Computed values

Task: estimate the r2SCAN meta-GGA result for ScCmO₃ (Pnma).
Answer: average volume per atom 12.8 Å³ per atom

Q: What does r2SCAN meta-GGA give for Ca₂Zn₃InAl₄ (P4̄m2)?
A: The average volume per atom is 20.2 Å³ per atom.